First-principles data

1. SnO2 (I4/m), neutral O vacancy (site 2 of 2), 36-atom cell, O-rich: DFT (PBEsol) energy of formation 3.85 eV
2. InGaP2 (P3m1), neutral P vacancy (next to 3 Ga and 1 In), 36-atom cell: HSE06 hybrid DFT (remark: doubtful) net spin magnetization integrated over the cell 1 μB
3. Hf3SeS5 (P31m, No. 157), 2D sheet, layer count 2: PET-OMAD-S+D3(BJ) (machine-learned potential) cleaving energy 0.69 J/m²
4. Al6P5N (P31m, No. 157), H_i× defect, 36 atoms per supercell: DFT (PBE) (remark: doubtful: the moment doesn't fit the electron count, so bands are partly filled on this k-mesh) net spin magnetization integrated over the cell 0.853 μB, maximum atom-resolved spin moment 0.161 μB
5. Ca4F6BrCl (Pm, No. 6): DFT (PBEsol) bulk modulus B 44 GPa
6. cobalt, (0001)-oriented film, around 10 Å in thickness: DFT (PBEsol) electronic density of states near the Fermi level (within about 0.2 eV) 0.955 states/eV per atom, spin polarization P close to the Fermi level -66.14 %, maximum atom-resolved spin moment 1.712 μB
7. ordered CdAs0.5P1.5 (C2, No. 5), Ga_Cd defect, 1/8 substitution: r2SCAN meta-GGA substitution energy 0.70 eV
8. MgZn4S5 (Imm2), (100) surface, 7.6 Å film: HSE06@PBE calculated min. direct gap 3.781 eV
9. α-cristobalite silica, H_i× defect, 24 atoms per supercell: PBE0@PBE calculated largest energy gap near the Fermi level 6.133 eV, calculated gap between the highest occupied and lowest unoccupied levels 6.133 eV, net spin magnetization integrated over the cell 1 μB, maximum atom-resolved spin moment 0.263 μB [experiment: undoped SiO2 (phase not stated): band gap 9.0 eV (300 K)]
10. ordered Ga0.2Al0.8Sb (Cm, No. 8): HSE03 calculated largest energy gap near the Fermi level 1.480 eV, calculated gap between the highest occupied and lowest unoccupied levels 1.480 eV [experiment: Ga0.2Al0.8Sb (alloy, F-43m): band gap 1.49 eV (300 K, cast ingot, p-type 8.6e17 to 2.8e18 cm-3, optical)]
11. ZrTaN2 (C2/m, No. 12): PET-MAD-S 1.6 (machine-learned potential) arithmetic mean of the Voigt and Reuss shear moduli 180.9 GPa, VRH-averaged elastic modulus E 432.5 GPa, ν_VRH 0.195, longitudinal sound velocity v_l (polycrystalline) 6.567 km/s, transverse wave speed c_T in a polycrystalline solid 4.042 km/s, elastic Debye temperature θ_D 592.5 K
12. InGa2Al3As6 (Pm, No. 6): DFT-LDA calculated largest energy gap near the Fermi level 0.593 eV, calculated gap between the highest occupied and lowest unoccupied levels 0.593 eV
13. BeSiP2 (R3m, No. 160), V_Be× defect, 52 atoms per supercell: DFT (PBEsol) average outward displacement of the defect's nearest neighbors -0.119 Å, maximum change in position of a host atom 0.122 Å
14. SrZrIn6 (P4/mmm, No. 123), Al_In defect (next to 8 In, 2 Sr and 2 Zr), 8.33% Al doping: r2SCAN meta-GGA electronic density of states near the Fermi level (within about 0.4 eV) 0.451 states/eV per atom
15. NbSSe, V_Se× defect in a sheet, 36 atoms per supercell: DFT (PBEsol) vertical height h between the lowest and highest atoms 3.306 Å, average outward displacement of the defect's nearest neighbors 0.258 Å, maximum change in position of a host atom 0.553 Å
16. ordered Sn0.2Si0.8C (R3m, No. 160), In_Si defect (site 3 of 4), 1/16 substitution: DFT (PBEsol) substitution energy 3.59 eV
17. ordered GeS0.5Se0.5, S_Se× defect in a sheet, 36 atoms per supercell: r2SCAN meta-GGA calculated largest energy gap near the Fermi level 1.302 eV, calculated gap between the highest occupied and lowest unoccupied levels 1.302 eV
18. Pt2Mo-type VNi2(010) (Immm, No. 71), 8.8 Å thick: DFT (PBE) (remark: doubtful: it includes the strain energy of another functional's geometry) surface energy σ 2.87 J/m²
19. AlInGa6N8 (P1, No. 1): r2SCAN meta-GGA volume per atom 11.8 Å^3/atom
20. WMoS3Se (P3m1, No. 156), S_Se× defect, 24 atoms per supercell: PBE0@PBE calculated largest energy gap near the Fermi level 2.088 eV, calculated gap between the highest occupied and lowest unoccupied levels 2.088 eV
21. Cd5BeS3Se3 (P3m1, No. 156), P_S defect (site 1 of 3), 1/12 substitution: r2SCAN meta-GGA lattice constant a 4.116 Å, unit cell dimension c 20.55 Å, mean distance between the dopant and its 4 nearest neighbours 2.497 Å, per-atom volume change ΔV/V_0 -0.021 %
22. GeSi2N4(100) (P2_1/m, No. 11), 13.5 Å thick: RPBE+D3 calculated E_gap 0.97 eV
23. W2GeSi3 (Cmmm), V substituting for W (next to 10 Si), 1 in 8: DFT (PBE) (remark: doubtful: it includes the strain energy of another functional's geometry) substitution energy -0.46 eV
24. Cd2SSe (P3m1), (11-20) surface, 4.3 Å film: DFT (PBE) average nearest-neighbor distance ⟨d_NN⟩ 2.518 Å, distance between the top and bottom atomic planes of the slab 2.730 Å, shortest nearest-neighbor distance 2.484 Å
25. LiB2C4(010) (Amm2, No. 38), 11.8 Å thick: DFT (PBEsol) electronic density of states near the Fermi level (within about 0.2 eV) 0.428 states/eV per atom
26. corundum (alumina), (0001) facet, 6.6 Å thick: DFT (PBE) electron affinity χ 1.93 eV [experiment: Al2O3 (phase not stated): electron affinity 1.92 eV]
27. wurtzite zinc selenide(10-10), 6.9 Å thick: PBE+D3(BJ) electron affinity χ 3.64 eV [experiment: ZnSe (F-43m): electron affinity 4.09 eV (300 K)]
28. ZrTiN(100) (Pmn2_1, No. 31), 6.3 Å thick: PET-OMat-S (machine-learned potential) surface energy σ 2.08 J/m²
29. PbSeO3 (P21/m), (001) surface, 19.2 Å film: DFT (PBE) (remark: doubtful: the cells may differ in a second way, such as a distortion that only some of them made, so their differences needn't come from the stated change) average nearest-neighbor distance ⟨d_NN⟩ 1.871 Å, distance between the top and bottom atomic planes of the slab 17.71 Å, shortest nearest-neighbor distance 1.696 Å
30. germanium telluride, (100)-oriented film, around 12 Å in thickness: DFT (PBEsol) (remark: doubtful) calculated min. direct gap 0.405 eV
31. PtNi2, (110)-oriented film, ~8 Å slab cut parallel to {100} of the cubic parent structure, with Fe occupying the outermost Pt sites: DFT (PBEsol) average nearest-neighbor distance ⟨d_NN⟩ 2.394 Å, vertical height h between the lowest and highest atoms 5.354 Å, nearest-neighbor distance between a substituted site and the rest of the film 2.485 Å
32. ZrGeSi4N8 (Pm, No. 6): GFN1-xTB (tight binding) (remark: doubtful) hole effective mass (harmonic mean over directions) 1.728 m₀